amorphous In-Zn oxide (In:Zn = 2:1), O atom (of those within 4 Å) whose 1s level changes most at an O vacancy (charge 0) | r²SCAN with a full core hole (remark: such values missed their lab check; a learned potential made the glass; some sites may ionize in a larger cell; some sites aren't minima in HSE06; some sites include a lasting rearrangement of the glass) | scatter (1σ) of the shift of the centroid of the O K-edge absorption (over 23 sites) 0.15 eV | shift of the centroid of the O K-edge absorption (relative to the same atom without the defect, mean over the 7 sites where it's bonded to 3 In) -0.02 eV | shift of the centroid of the O K-edge absorption (relative to the same atom without the defect, mean over the 6 sites where it's bonded to 3 In and 1 Zn) -0.11 eV | shift of the centroid of the O K-edge absorption (relative to the same atom without the defect, mean over the 5 sites where it's bonded to 4 In) -0.14 eV
a-In–Ga–Zn–O with cation ratio In:Ga:Zn = 4:2:3, O atom (of those within 4 Å) whose 1s level changes most at an O vacancy (charge 0) | r²SCAN with a full core hole (remark: such values missed their lab check; a learned potential made the glass; some sites may ionize in a larger cell; some sites include a lasting rearrangement of the glass) | scatter (1σ) of the shift of the centroid of the O K-edge absorption (over 23 sites) 0.18 eV | shift of the centroid of the O K-edge absorption (relative to the same atom without the defect, mean over the 3 sites where it's bonded to 2 In, 1 Ga and 1 Zn) -0.09 eV | shift of the centroid of the O K-edge absorption (relative to the same atom without the defect, mean over the 4 sites where it's bonded to 3 In and 1 Zn) -0.06 eV | shift of the centroid of the O K-edge absorption (relative to the same atom without the defect, mean over the 4 sites where it's bonded to 1 In, 1 Ga and 1 Zn) 0.17 eV